formula  system  functional  remark  initial-state P 2p binding-energy shift from the perfect crystal (one atom 4.7 Å from the defect's centre) [eV]  initial-state P 2p binding-energy shift from the perfect crystal (one atom 4.9 Å from the defect's centre) [eV]  initial-state P 2p binding-energy shift from the perfect crystal (one atom 5.1 Å from the defect's centre) [eV]  initial-state Ga 2p binding-energy shift from the perfect crystal (one atom 5.1 Å from the defect's centre) [eV]  initial-state P 2p binding-energy shift from the perfect crystal (one atom 5.2 Å from the defect's centre) [eV]  initial-state P 2p binding-energy shift from the perfect crystal (one atom 5.7 Å from the defect's centre) [eV]
3C-GaP  phosphorus-site oxygen next to phosphorus-site oxygen, in the q = -2 charge state  r2SCAN  such values missed their lab check, which had only other elements; one k-point can split like atoms by about 0.3 eV  -0.82  -0.75  -0.49  -0.70  -0.70  -0.44